Simulation summary

Task: estimate the r²SCAN+rVV10 result for the hexagonal Hf5Ge3(10-10)/cubic AlP(110) interface (remark: this method failed a lab check: work of separation).
Answer: interface separation energy 2.62 J/m^2

Task: estimate the r²SCAN+rVV10 result for the tetragonal AgInSe2(110)/cubic InP(110) interface.
Answer: interface separation energy 1.26 J/m^2, minimum distance across the interface d_min 2.39 Å and interface dipole Δ 0.267 eV

Task: estimate the r²SCAN+rVV10 result for Fm-3m ScS(100) on P63/mmc NbSe2(0001).
Answer: interface separation energy 1.39 J/m^2, minimum distance across the interface d_min 2.56 Å and CPD -2.93 eV

Q: What does r²SCAN+rVV10 give for Pm-3m KMgF3(100) on I-4 ZnIn2Se4(100)?
A: The interface separation energy is 0.178 J/m^2, the minimum distance across the interface d_min is 2.90 Å and the interface dipole Δ is 0.265 eV.

Q: What does r²SCAN+rVV10 give for the tetragonal KAlF4(102)/monoclinic BiO2(100) interface?
A: The interface separation energy is 0.398 J/m^2, the minimum distance across the interface d_min is 2.64 Å and the interface dipole Δ is 0.124 eV.

Task: estimate the r²SCAN+rVV10 result for the tetragonal Ta3B2(110)/orthorhombic Si2N2O(010) interface (remark: this method failed a lab check: work of separation).
Answer: interface separation energy 2.97 J/m^2

Task: estimate the r²SCAN+rVV10 result for the cubic MgS(100)/cubic Si(100) interface.
Answer: interface separation energy 0.523 J/m^2, minimum distance across the interface d_min 2.32 Å and interface dipole Δ -1.65 eV

Task: estimate the r²SCAN+rVV10 result for F-43m GaP(110) on Ia-3 Y2O3(110).
Answer: interface separation energy 1.54 J/m^2, minimum distance across the interface d_min 1.91 Å and interface dipole Δ 2.78 eV